compound & symmetry & method & mean distance from the Pr site to its 9 nearest neighbours [Å] \\
\hline
Pr$_2$Ta$_2$O$_9$ & #12 & DFT-PBEsol & 2.467 \\